First-principles data

Q: What does r²SCAN+D3(BJ) give for TiSn2S3Se3 in P3m1?
A: The V/N is 23.2 Å^3/atom.

Q: What does GGA-PBE give for HfSnCl8 in P2 (-3% uniaxial strain along [100]) (remark: doubtful)?
A: The directionally averaged hole effective mass (harmonic mean) is 2.637 m₀.

Q: What does HSE06 hybrid DFT give for an atomically thin sheet of tin platinum sulfide (SnPtS₄)?
A: The computed E_gap is 2.18 eV.

Task: estimate the GGA-PBEsol result for PbLa₃As₃S in P6̄m2 (remark: without LO-TO splitting).
Answer: highest optical phonon frequency at Γ 284 1/cm